Computed values

We ran PBE+D3(BJ) on CdSnO2 (No. 11) and found that its shortest distance from Cd to its first shell of neighbours is 2.260 Å and its longest distance from Cd to its first shell of neighbours is 2.444 Å.

When Cd4SSeTe2 (Pm) is calculated with GGA-PBE, the shortest distance from Cd to its first shell of neighbours is 2.577 Å and the longest distance from Cd to its first shell of neighbours is 2.865 Å.

When Pb8Cd2S5Te5 (No. 8) is calculated with GGA-PBE, the shortest distance from Cd to its first shell of neighbours is 2.616 Å and the longest distance from Cd to its first shell of neighbours is 2.929 Å.

When Hf4PdCd (No. 12) is calculated with GGA-PBE, the shortest distance from Cd to its first shell of neighbours is 3.028 Å and the longest distance from Cd to its first shell of neighbours is 3.250 Å.